bare Ta(110) slab, surface Ta atom (bonded to 10 Ta, and to O of the adsorbate; 0.1 Å above the adsorbate-free surface's top heavy atom; one of 2 alike) beside intact adsorbed MeOH, at a coverage of 0.81/nm² by RPBE ΔSCF on r2SCAN+rVV10 geometries (remark: at best metastable, as a reacted form is lower) -> Ta 4f7/2 BE (vs. EF, one-point calibration to experiment) 22.06 eV, Ta 4f7/2 BE shift from the substrate signal 0.49 eV
gas-phase reaction Se(OEt)2 + H2O → Se(OH)(OEt) + EtOH by transition-state theory on ωB97M(2)//PBE0-D3(BJ) (remark: not checked against measurements; the barrier from the reactants' complex may be much higher) -> log10 of the reaction frequency per molecule (s⁻¹) in 100 Pa of co-reactant at 200 °C -11.8, log10 of the reaction frequency per molecule (s⁻¹) in 100 Pa of co-reactant at 300 °C -9.3, log10 of the reaction frequency per molecule (s⁻¹) in 100 Pa of co-reactant at 400 °C -7.6
AlSb (aluminium antimonide), Cl in an interstitial position by DD-RSH-CAM -> shortest Cl–Al bond length, q = +1 2.19 Å
Ta2N (tantalum heminitride) in P-3m1, #164, randomly distributed Al_Ta substitutional defects, 6.1 defects per 100 lattice sites, i.e. 9% of the Ta sublattice by r2SCAN on PBEsol geometries -> density of states at the Fermi level 0.36 states/(eV atom)
gaseous MnCl(CO)4, name: tetracarbonylchloromanganese by ωB97M-V//ωB97X-D3(BJ) -> weight of Mn-centered 3d orbitals in the relaxed anion's excess-electron orbital 55 %, weight of C-centered 2p orbitals in the relaxed anion's excess-electron orbital 20 %, weight of O-centered 2p orbitals in the relaxed anion's excess-electron orbital 9 %, weight of Cl-centered 3p orbitals in the relaxed anion's excess-electron orbital 6 %, weight of C-centered 2s orbitals in the relaxed anion's excess-electron orbital 6 %, root-mean-square (RMS) radius of the orbital occupied by the extra electron in the geometry-optimized anion 1.6 Å
Y2Si2O7 (amorphous), reaction Y-O + HF → Y-F + H-O of one molecule with one Y-O bond, at one 2.26 Å bond picked for a low transition state and for a low product, with the attacked Y bonded to 8 O, and the leaving O to 1 Si and 2 Y at angles of 98° and 141° to the bond by r2SCAN+rVV10 (remark: this method missed its lab check on reaction energies; a learned potential made the glass; other bonds change too; the search is unsure in glasses with a metal; the molecule falls apart with no barrier; the attacked bond doesn't fully break) -> G(products) − G(reactants) at 25 °C with each gas at 1 bar -1.79 eV, G(products) − G(reactants) at 400 °C with each gas at 1 bar -1.20 eV, G(products) − G(reactants) at 900 °C with each gas at 1 bar -0.44 eV
the gas-phase ion-pair formation e⁻ + CuCp(C2H4) → Cu(C2H4)⁺ + Cp⁻ + e⁻ by r2SCAN-D4//ωB97X-D3(BJ) (remark: not checked against measurements) -> thermochemical reaction threshold ΔE(0 K) 8.39 eV
the aqueous cleavage of the Si-O bond of SiF3-OSiH3 (a cluster model of SiO2) by water (helped by H3PO4), 3 further explicit waters, etchant at 1 mol/L, associative path by PBE0-D3(BJ)/SMD//B3LYP-D4 (remark: this method missed its lab check) -> product-complex free energy at 25 °C, referenced to the free reactants 28.2 kJ mol⁻¹